Calculated properties

Co(CO)4* → Co(CO)3* + CO* on Cl-precovered, Si-terminated CoSi2(111) (8.1 Cl/nm²), lateral cell area: 1.12 nm²
functional: rev-vdW-DF2
remark: the surface itself rearranges
Co-C distance in the transition state (breaking bond): 2.84 Å
magnitude of the transition state's imaginary frequency (rigid slab): 91 cm-1
net Bader charge on the adsorbate in the transition state: 0.37 e
zero-point correction to the forward barrier: -0.06 eV